DFT (PBE) run on Fe3NiSb3As5 (Pm) finished: net spin moment = 0.1 μB per atom
LAK run on EuCaHfTiO6 (F-43m) finished: net spin moment = 0.7 μB per atom
LDA (VWN) run on MnAu (Pm-3m), on the lattice of MnZn finished: net spin moment = 0.0 μB per atom
DFT (PBEsol) run on cubic perovskite KMnF3 (Pm-3m), under biaxial strain of -2% in the (001) plane finished: net spin moment = 0.0 μB per atom
DFT-LDA run on NdRuO3 (Pm-3m) finished: net spin moment = 0.5 μB per atom
DFT-LDA run on BaMnAsCl (Cm), under biaxial strain of +1.2% in the (001) plane finished: net spin moment = 0.0 μB per atom
DFT (PBE) run on V2TaMoO8 (Cmmm), -2.25% uniaxial deformation along [100], cell otherwise fixed finished: net spin moment = 0.4 μB per atom
DFT (PBEsol) run on Fe3GaBi (R-3m) finished: net spin moment = 1.3 μB per atom
PW91 run on Fe2Co3Au3 (Pmmm) finished: net spin moment = 1.4 μB per atom
DFT (PBE) run on Ni (Im-3m) finished: net spin moment = 0.6 μB per atom; vs observed: Ni (bcc, Im-3m): saturation moment per atom = 0.52 μB (film under 3.5 nm thick on GaAs(001))
DFT-LDA run on Mg3V2As3 (R32) finished: net spin moment = 0.5 μB per atom
DFT (r2SCAN) run on Ni2Co5Pt3 (P3m1) finished: net spin moment = 1.2 μB per atom
PBE+U run on Li7Cr5O12 (C2/m) finished: net spin moment = 0.5 μB per atom
hybrid DFT (HSE06) run on NaY2FeO6 (R-3), [0001] axis strained uniaxially by +3% finished: net spin moment = 0.3 μB per atom
DFT (PBEsol) run on MoRu2IrO8 (Pmmm) finished: net spin moment = 0.1 μB per atom
DFT (r2SCAN) run on Ni9Cd3O16 (C2) finished: net spin moment = 0.4 μB per atom
DFT (PBEsol) run on LiNiO2 (P-4m2) finished: net spin moment = 0.1 μB per atom
mBJ run on MgCo2O3 (P3m1) finished: net spin moment = 1.0 μB per atom
DFT (PBEsol) run on Re3Co5 (Pmm2) finished: net spin moment = 0.6 μB per atom
DFT (PBE) run on SrCaFeNbO6 (F-43m) (remark: doubtful: the run may have ended in a false, metastable or unconverged electronic or spin state) finished: net spin moment = 0.3 μB per atom
DFT (PBEsol) run on Fe4Ni3 (Immm), under biaxial strain of -2.4% in the (001) plane finished: net spin moment = 1.7 μB per atom
PBE+U run on Li3MnNi2O6 (C2/m) finished: net spin moment = 0.5 μB per atom
r2SCAN+rVV10 run on Sr2IrNiO6 (I4/m) finished: net spin moment = 0.5 μB per atom
vdW-DF-cx run on MnSiN2 (Pna21), ferromagnetic configuration finished: net spin moment = 1.2 μB per atom
PBE+U run on Na2Mn2O3F2 (C2/m) finished: net spin moment = 0.9 μB per atom
DFT (PBE) run on Ru2PtCoAl2 (P4mm) finished: net spin moment = 0.4 μB per atom
DFT (PBE) run on Y8Co5C12 (C2/m) finished: net spin moment = 0.0 μB per atom
DFT (PBEsol) run on Co2Si (Fm-3m) finished: net spin moment = 0.2 μB per atom
DFT (PBE) run on FeCoCuPb (F-43m) finished: net spin moment = 1.0 μB per atom
AM05 run on NiW2 (Fm-3m), keeping the NiCu2 lattice finished: net spin moment = 0.0 μB per atom
DFT (r2SCAN) run on Sr2CaMn3O6 (Fmmm) finished: net spin moment = 0.0 μB per atom
DFT (r2SCAN) run on MnFePtNi5 (Immm), [001] axis strained uniaxially by -1% finished: net spin moment = 1.3 μB per atom